* Pd14GaAl (space group P4/mmm): r2SCAN interband ε2 (0.5 eV) 89, interband ε2 (0.75 eV) 62, interband ε2 (1 eV) 47, interband ε2 (1.25 eV) 36, interband ε2 (1.5 eV) 28, interband ε2 (2 eV) 19
* BaSrAu2 (space group Amm2): r2SCAN mean Bader basin volume (Ba) 29.0 Å³, mean Bader basin volume (Sr) 22.1 Å³, mean Bader basin volume (Au) 37.7 Å³
* K2B4O5(OH)4·H2O (space group P-1): r2SCAN mean Bader basin volume (K) 19.8 Å³, mean Bader basin volume (H) 1.8 Å³, mean Bader basin volume (B) 1.4 Å³, mean Bader basin volume (O) 16.5 Å³
* Ir₂Rh (space group Immm, no. 71): r2SCAN mean interband ε2 from 800 to 2500 nm 74
* Pu₂CuLiO₂Se₂ (space group P4̄m2, no. 115): r2SCAN mean Bader charge (Li) 0.87 e, mean Bader charge (Cu) 0.26 e, mean Bader charge (Pu) 1.99 e, mean Bader charge (O) -1.32 e, mean Bader charge (Se) -1.24 e
* NaSr2GaP3 (space group C2/m): r2SCAN energy above hull 0.0 meV/atom, cohesive energy 3.51 eV/atom, density 3.56 g/cm³
* TlPb2AlF8 (space group P-1): HSE06 calculated least direct gap 5.33 eV, calculated band gap with spin-orbit coupling 5.08 eV, calculated least direct gap with spin-orbit coupling 5.08 eV
* Co5Pd (space group C2/m): r2SCAN electrons per atom (filled shells, Co 3d) 7.7, band centre from the Fermi level (filled shells, Co 3d) -2.84 eV, electrons per atom (filled shells, Pd 4d) 9.3, band centre from the Fermi level (filled shells, Pd 4d) -3.80 eV